| Compound | Case | Functional | Remark | Result |
|---|---|---|---|---|
| α-cristobalite SiO2(101) with 4.9 F per nm² | ligand transfer F* + HI → I* + HF, which hands I to a top Si atom (originally bonded to 3 O and 1 F), 1.63 nm² cell | r2SCAN+rVV10 | not checked against measurements | adsorption energy before reaction (negative if bound) -0.25 eV; reaction energy (from the separated reactants to the separated products) 0.75 eV; reaction energy (from the separated reactants to the adsorbed products, before desorption) 0.51 eV; desorption energy of the gaseous product 0.24 eV |
| bare Si(001)-(2×1) surface, biaxial strain +1.5% | reaction SiH2Cl2(g) → SiHCl2* + H* (dissociative adsorption) at the two atoms of one dimer (bare Si and bare Si), 2.44 nm² cell | HSE06-D3(BJ)//r2SCAN+rVV10 | not checked against measurements | adsorption energy before reaction (negative if bound) -0.52 eV; reaction energy (from the separated reactants to the product) -2.52 eV |